Q: What does DFT-r2SCAN give for NiAlGe2 in P-3m1?
A: The mean atomic volume is 17.5 Å3/atom.

Task: estimate the r2SCAN+rVV10 result for InHfSbS5 in P21/m.
Answer: mean atomic volume 23.6 Å3/atom

Task: estimate the DFT-r2SCAN result for SrMg$_{2}$Ge in Cmcm, orthorhombic.
Answer: mean atomic volume 25.6 Å3/atom

Q: What does DFT-r2SCAN give for ZrFe$_{2}$Ge$_{2}$ in I4/mmm, tetragonal?
A: The mean atomic volume is 15.4 Å3/atom.

Q: What does r2SCAN+rVV10 give for SnZrHfO₆ in P2₁/c?
A: The mean atomic volume is 11.6 Å3/atom.

Task: estimate the DFT-r2SCAN result for Rh$_{3}$Te$_{8}$ in P2$_{1}$/c, monoclinic.
Answer: mean atomic volume 25.0 Å3/atom

Task: estimate the r2SCAN+rVV10 result for YAl3Se6 in P1.
Answer: mean atomic volume 26.0 Å3/atom

Q: What does r2SCAN+rVV10 give for NbP$_{2}$Se$_{7}$ in C2/m, monoclinic (without spin polarization)?
A: The mean atomic volume is 27.6 Å3/atom.